LuN, (001) film, about 10 Å thick, with Ti for the outermost Lu
functional: DFT (PBE)
E_vac − E_F: 3.4 eV

LaNdBr₄ [C2/m], 2D sheet, 1L nanosheet
functional: PBE+D3(BJ)
E_vac − E_F: 3.9 eV

B1 tantalum carbide(110), thickness t = 14.1 Å
functional: r2SCAN meta-GGA
E_vac − E_F: 4.0 eV
measured: TaC (Fm-3m): work function 3.93 eV (298 K)

ZrSeTe [P3m1], sheet, 5 layers
functional: PBE+SOC
remark: doubtful
E_vac − E_F: 4.9 eV